DFT results

When an O atom (in MoO2; bonded to Mo) of the adsorbed product of the step O-H* + O-MoO2Cl* → (O)2MoO2* + HCl (earlier: MoO2Cl2 binds at O-H and loses Cl as HCl) on surface-hydroxylated m-HfO2(-111) (2.3 OH_t and 2.3 OH_br per nm²) (surface coverage 0.76 nm⁻²) is calculated with PBEsol ΔSCF on r2SCAN+rVV10 geometries (remark: its lab check passed, but had no case like this; the product may have lower forms), the O 1s binding energy (referenced to the vacuum level of the adsorbate-free surface, calibrated to one measured line) is 535.39 eV and the ΔBE(O 1s) vs. the substrate peak is 0.04 eV.

We ran r2SCAN ΔSCF on r2SCAN+rVV10 geometries on a surface O atom (bonded to Ti; accepting an H bond from N, accepting an H bond from O; 0.3 Å below the adsorbate-free surface's top heavy atom) beside reacted Zr(NMe2)4 (turned into C8H26N4Zr (with H2 from the slab, on O)) on hydroxylated (001) face of anatase-phase TiO2 bearing 4.7 terminal OH groups per square nanometer (surface coverage 0.78 nm⁻²) (remark: its lab check passed, but had no case like this; the real surface's full reconstruction is left out; other products may be lower) and found that its O 1s binding energy (referenced to the vacuum level of the adsorbate-free surface, calibrated to one measured line) is 535.02 eV, its ΔBE(O 1s) vs. the substrate peak is -0.63 eV, its initial-state contribution to the O 1s core-level shift relative to the substrate peak is -0.96 eV and its O 1s core-level shift from the substrate line (final-state part only) is 0.33 eV.

We ran r2SCAN ΔSCF on r2SCAN+rVV10 geometries on a surface O atom (bonded to 2 H and Zn; donating 2 H bonds to O; 0.6 Å above the adsorbate-free surface's top heavy atom) beside reacted SiH4 (split into SiH3 (on O) and H (on Zn)) on hydroxylated wurtzite ZnO(0001), with 5.6 bridging OH per nm² (coverage 0.92 per nm²) (remark: its lab check passed, but had no case like this; the slab has an unscreened polarization field; the slab's own field lowers the top's lines by roughly 0.2 eV against the substrate's; other products may be lower) and found that its O 1s binding energy (referenced to the vacuum level of the adsorbate-free surface, calibrated to one measured line) is 535.68 eV, its ΔBE(O 1s) vs. the substrate peak is 2.41 eV and its initial-state contribution to the O 1s core-level shift relative to the substrate peak is 0.65 eV.

We ran PBEsol ΔSCF on r2SCAN+rVV10 geometries on an O atom (in C12H28HfO4; bonded to C and Hf; one of 3 alike) of reacted Hf(OiPr)4 (split into C9H21HfO3 (on O) and C3H7O (on Si)) on CH3-functionalized a-SiO2 with 4.1 Si-CH3 sites per nm² (surface coverage 0.34 nm⁻²) (remark: its lab check passed, but had no case like this; one small patch, and a learned potential made the glass; other products may be lower) and found that its O 1s binding energy (referenced to the vacuum level of the adsorbate-free surface, calibrated to one measured line) is 536.19 eV and its ΔBE(O 1s) vs. the substrate peak is -1.12 eV.

We ran RPBE ΔSCF on r2SCAN+rVV10 geometries on an O atom (bonded to C and Si, and to W of the surface; one of 2 alike) of intact adsorbed Si(OEt)4 on clean W(110) surface (surface coverage 0.88 nm⁻²) (remark: its lab check passed, but had no case like this; partly dissociated, with a bond stretched by over 18%; at best metastable, as a reacted form is lower) and found that its O 1s binding energy (referenced to the Fermi level, calibrated to one measured line) is 532.15 eV.

When an O atom (in C2H6GaO; bonded to H and Ga, and to Ga of the surface; accepting an H bond from O) of the adsorbed product of the step O-GaEt2* + H2O → O-GaEt(OH)* + C2H6 (earlier: GaEt3 binds at O-H and loses Et as C2H6) on hydroxylated β-Ga2O3(010) (5.8 terminal OH/nm², 5.8 bridging OH/nm²) (surface coverage 0.73 nm⁻²) is calculated with HSE06 ΔSCF on r2SCAN+rVV10 geometries (remark: its lab check passed, but had no case like this; the product may have lower forms), the O 1s binding energy (referenced to the vacuum level of the adsorbate-free surface, calibrated to one measured line) is 537.24 eV and the ΔBE(O 1s) vs. the substrate peak is 1.48 eV.

We ran r2SCAN ΔSCF on r2SCAN+rVV10 geometries on a surface O atom (bonded to Al, and to N of the adsorbate; 0.5 Å below the adsorbate-free surface's top heavy atom) beside reacted atomic N (turned into NH (with H from the slab, on O)) on amorphous Al2O3 bearing 7.2 OH groups per square nanometer (surface coverage 0.90 nm⁻²) (remark: its lab check passed, but had no case like this; one small patch, and a learned potential made the glass; the surface is metastable, as it has a lower form; other products may be lower) and found that its O 1s binding energy (referenced to the vacuum level of the adsorbate-free surface, calibrated to one measured line) is 537.69 eV, its ΔBE(O 1s) vs. the substrate peak is 1.66 eV, its initial-state contribution to the O 1s core-level shift relative to the substrate peak is 1.13 eV and its O 1s core-level shift from the substrate line (final-state part only) is 0.53 eV.

We ran r2SCAN ΔSCF on r2SCAN+rVV10 geometries on a surface O atom (bonded to 2 Zr, and to Al of the adsorbate; 0.6 Å below the adsorbate-free surface's top heavy atom) beside the adsorbed product of the step O-H* + AlMe2Cl → O-AlMeCl* + CH4 on hydroxylated monoclinic ZrO2(001), with 7.5 bridging OH per nm² (coverage 0.93 per nm²) (remark: its lab check passed, but had no case like this; the product may have lower forms) and found that its O 1s binding energy (referenced to the vacuum level of the adsorbate-free surface, calibrated to one measured line) is 535.03 eV, its ΔBE(O 1s) vs. the substrate peak is 0.01 eV, its initial-state contribution to the O 1s core-level shift relative to the substrate peak is -0.40 eV and its O 1s core-level shift from the substrate line (final-state part only) is 0.41 eV.

We ran PBEsol ΔSCF on r2SCAN+rVV10 geometries on a surface O atom (bonded to Ta, and to Al of the adsorbate; 1.2 Å below the adsorbate-free surface's top heavy atom) beside the adsorbed product of the step O-H* + O-AlMe2* → (O)2AlMe* + CH4 (earlier: AlMe3 monomer binds at O-H and loses Me as CH4) on amorphous Ta2O5 bearing 4.7 OH groups per square nanometer (surface coverage 0.79 nm⁻²) (remark: its lab check passed, but had no case like this; one small patch, and a learned potential made the glass; the surface is metastable, as it has a lower form; the product may have lower forms) and found that its O 1s binding energy (referenced to the vacuum level of the adsorbate-free surface, calibrated to one measured line) is 534.75 eV and its ΔBE(O 1s) vs. the substrate peak is -0.59 eV.

We ran RPBE ΔSCF on r2SCAN+rVV10 geometries on an O atom (bonded to C; one of 2 alike) of intact adsorbed CoCp(CO)2 on clean Al(111) surface (surface coverage 0.91 nm⁻²) (remark: its lab check passed, but had no case like this; partly dissociated, with a bond stretched by over 18%) and found that its O 1s binding energy (referenced to the Fermi level, calibrated to one measured line) is 532.43 eV.

We ran r2SCAN ΔSCF on r2SCAN+rVV10 geometries on an O atom (in C4H12O4Ti; bonded to C and Ti; one of 2 alike) of reacted Ti(OMe)4 (turned into C4H13O5Ti (with OH from the slab, on Si)) on Si(100)-(2×1) with every dimer capped by one OH and one H, the OH groups aligned on one side of the row (surface coverage 0.85 nm⁻²) (remark: its lab check passed, but had no case like this; the surface is metastable, as it has a lower form; other products may be lower) and found that its O 1s binding energy (referenced to the vacuum level of the adsorbate-free surface, calibrated to one measured line) is 536.22 eV.

When a surface O atom (bonded to In, and to Zr of the adsorbate; 0.6 Å above the adsorbate-free surface's top heavy atom) beside the adsorbed product of the step O-H* + ZrCp(NMe2)3 → O-Zr(C5H5)(NMe2)2* + HNMe2 on hydroxyl-terminated bixbyite In2O3(111) with 3.4 bridging OH groups per square nanometer (surface coverage 0.56 nm⁻²) is calculated with r2SCAN ΔSCF on r2SCAN+rVV10 geometries (remark: its lab check passed, but had no case like this; the product may have lower forms), the O 1s binding energy (referenced to the vacuum level of the adsorbate-free surface, calibrated to one measured line) is 534.17 eV, the ΔBE(O 1s) vs. the substrate peak is 0.30 eV, the initial-state contribution to the O 1s core-level shift relative to the substrate peak is 0.10 eV and the O 1s core-level shift from the substrate line (final-state part only) is 0.20 eV.